We ran DFT (LDA) on P21/c Hf0.5Zr0.5O2 with 12.5% of the cations replaced by In, charge-balanced by O vacancies at 3.12% site concentration (σ = 0, single SQS configuration, Hf14Zr14In4O62) (remark: not checked against measurements) and found that its mean electronic dielectric constant is 5.02. We ran RPBE on Ti at the coincidence-lattice interface between Cu(111) and Si-terminated 3C-SiC(111) (1 solute per 0.72 nm², 13:9 surface unit cell match, twist angle 13.9°, SiC strain -1.4% and -1.4%) (remark: not checked against measurements; an idealized interface, with no sites tried inside the SiC) and found that its segregation energy at the preferred site with respect to the substitutional position in bulk Cu (negative = exothermic) is -0.88 eV. When a struck C lattice atom in CSi [P6_3mc, #186] (polytype 4H, site: one of the inequivalent positions, coordination: 4 Si, cell: 192 atoms at 0 K, recoil direction: [0.59 -1 0.41 -0.04], angle to bonded-neighbor direction: 34°, impact parameter: 0.4 Å to C lying 3.0 Å ahead) is calculated with r2SCAN molecular dynamics, the maximum PKA displacement at a recoil energy of 11.9 eV is 1.26 Å, the maximum PKA displacement at a recoil energy of 14.3 eV is 1.49 Å, the maximum PKA displacement at a recoil energy of 17.2 eV is 1.95 Å, the maximum PKA displacement at a recoil energy of 20.6 eV is 2.99 Å, the maximum PKA displacement at a recoil energy of 24.8 eV is 3.82 Å and the maximum PKA displacement at a recoil energy of 27.1 eV is 3.80 Å. We ran PBEsol on r2SCAN geometries on substitutional Ir on the Ti site in amorphous TiSi (averaged over sites) (remark: not checked against measurements; a learned potential made the glass; some hops differ from the host atom's; sites were chosen for an easy hop of the host's atom) and found that its E_bind to an adjacent Ti vacancy (> 0 for attraction) is -0.14 eV and its vacancy-mechanism activation energy referenced to Ti self-diffusion, ΔEm − Eb with Eb positive for attraction is 0.04 eV. We ran DFT-r2SCAN on an In atom (neighbours O at 2.10, 2.11, 2.12, 2.18 and 2.19 Å; nearest metal In at 3.07 Å; 4.87 Å from the defect) at an O vacancy (charge +1; the missing O was bonded to 2 In and 2 Zn; nearest metals In at 2.1 Å, Zn at 2.2 Å, In at 2.3 Å, Zn at 2.5 Å and Zn at 3.5 Å) in amorphous In-Ga-Zn oxide (In:Ga:Zn = 2:1:1) (remark: not checked against measurements; a learned potential made the glass; it may ionize in a larger cell; this method's Ga and In couplings were 30 to 70% too small in two measured radicals; the isotropic part lacks core polarization; this form is never the stable one in HSE06) and found that its isotropic ¹¹⁵In HFCC is 74.3 MHz, its weakest principal hyperfine coupling to the indium-115 nucleus is 72.8 MHz, its principal hyperfine parameter Aii of ¹¹⁵In (second largest in magnitude) is 73.0 MHz and its largest-magnitude principal value of the ¹¹⁵In hyperfine tensor is 77.2 MHz. When the reaction SiF3CH3* → CH3* + SiF3* on W(110) is calculated with harmonic transition-state theory on RPBE//rev-vdW-DF2 (remark: DFT didn't follow the whole path), the lg(k_rev/s⁻¹) at 300 °C, site-normalised, unit coverages is -2.0 and the log10 of the probability of reaction per surface impingement from the gas at 300 °C is -15.5. We ran r2SCAN+rVV10//rev-vdW-DF2 on dissociation of adsorbed cyclo[CH(SiCl2)CHCHCHCH] into cyclo[CH(SiCl)CHCHCHCH]* and Cl* on Co/Si-terminated CoSi2(110) (remark: the same calculation in rev-vdW-DF2 missed its lab check) and found that its Ea from the adsorbed reactant is 0.43 eV. We ran r2SCAN+rVV10//rev-vdW-DF2 on SiHF on the (111) surface of molybdenum (remark: the same calculation in rev-vdW-DF2 missed its lab check; some starts fell apart, so it may be short-lived) and found that its E_f [HF(g)/SiH4(g)/H2(g) reference] is -3.50 eV. When the gas-phase abstraction Ru(CH3)Cp(CO)2 + OH → Ru(CH2)Cp(CO)2 + H2O is calculated with PW6B95-D3(BJ)//ωB97X-D3(BJ) (remark: the same calculation in ωB97M-V missed its lab check on transition metals' reaction enthalpies), the molar reaction enthalpy ΔrH at T = 298 K is -73.2 kJ mol⁻¹. We ran LAK on r2SCAN geometries on an O atom (bonded to 2 In and 2 Ga; to 2 In and 1 Ga without the defect; 3.32 Å from the defect) at an O vacancy holding one H (charge -1; as H on metal; the missing O was bonded to 1 In and 2 Ga; nearest metals Ga at 1.6 Å, In at 1.6 Å, Ga at 2.2 Å, In at 3.1 Å and Ga at 3.6 Å) in amorphous InGaZnO4 (cooled at 3 K/ps) (remark: such values missed their lab check; a learned potential made the glass; metals trap two of the electrons, and in HSE06 such forms are almost never as stable as charge +1) and found that its ¹⁷O quadrupole coupling C_Q (eQV_zz/h) is -2.72 MHz. When Mg on Si's site next to P on Si's site in alpha-quartz SiO2 [P3221] (charge 0, spin 1/2, about C1 symmetry) is calculated with PBEsol on HSE06 geometries (remark: HSE06, which gave the structure, may spread the hole too far), the spin population summed over all Mg atoms is -0.01 electrons, the spin population summed over all O atoms is 1.01 electrons, the spin population summed over all P atoms is 0.00 electrons and the spin population summed over all Si atoms is 0.00 electrons. When the reaction Zn-O + H2O → Zn-OH + H-O of one molecule with one Zn-O bond in Zn2SiO4 glass (one 1.93 Å bond, chosen for its low-lying saddle point, between the attacked Zn (bonded to 4 O) and the leaving O (bonded to 1 Si and 2 Zn, at 107° and 117° to the bond)) is calculated with PBE0-D3(BJ) on r2SCAN+rVV10 geometries (remark: barely checked against measurements; a learned potential made the glass; other bonds change too; probably about 0.2 eV too low, to judge by coupled cluster on molecules; the search is unsure in glasses with a metal; includes the molecule's move from another atom, where it may react more easily; the attacked bond doesn't fully break), the ETS − E(lowest state of the molecule beside the bond) is 0.26 eV. We ran harmonic transition-state theory on optB88-vdW//rev-vdW-DF2 on the elementary step CCH2CHC* + O* → CCHCHC* + OH* on Ir(211) (remark: the same calculation in rev-vdW-DF2 missed its lab check on barriers) and found that its log10 k_fwd (s⁻¹ per site, unit coverages) at 200 °C is 0.0, its log10 k_fwd (s⁻¹ per site, unit coverages) at 300 °C is 2.2, its log10 k_fwd (s⁻¹ per site, unit coverages) at 400 °C is 3.8 and its lg(k_rev/s⁻¹) at 300 °C, site-normalised, unit coverages is 3.1. We ran transition-state theory on ωB97M-V//PBE0-D3(BJ) on the gas-phase reaction Si(nPr)Cl3 + HF → Si(nPr)FCl2 + HCl (remark: not checked against measurements; the barrier from the reactants' complex may be much higher) and found that its decadic logarithm of the rate per molecule (s⁻¹) at T = 200 °C with 100 Pa of the co-reactant is -10.1, its decadic logarithm of the rate per molecule (s⁻¹) at T = 300 °C with 100 Pa of the co-reactant is -7.9 and its decadic logarithm of the rate per molecule (s⁻¹) at T = 400 °C with 100 Pa of the co-reactant is -6.3. When perovskite SrTiO3 with 3 Sr replaced by Ba in a supercell of 4 formula units (lowest arrangement found, (111) film at -2% biaxial strain, space group Pm) is calculated with r2SCAN+rVV10 (remark: not checked against measurements; for one orientation of the dopants), the maximum displacement of oxygen atoms from their ideal sites is 0.04 Å. When an O atom (neighbours Zn at 1.96 Å (which has 5 O), Zn at 2.05 Å (4 O), In at 2.16 Å (6 O), In at 2.24 Å (5 O)) in amorphous In-Ga-Zn oxide (In:Ga:Zn = 5:1:6) (defect-free, quenched sample 1, 1 eV broadening, energy scale calibrated to ZnO's measured peak) is calculated with LAK with a full core hole on r2SCAN geometries (remark: not checked against measurements; a learned potential made the glass), the O K-edge absorption intensity at the top of peak 1 of 3 (as a cross section) is 0.90 Mb, the maximum cross-section σ_max of O K-edge absorption peak 2 of 3 is 0.90 Mb and the maximum cross-section of the 3rd of 3 peaks in the O K-edge absorption spectrum is 0.39 Mb.